Simulation summary

SrSc2S4 (I422, #97), same cell size and shape as SrAl2S4 by r²SCAN => C44 -24.85 GPa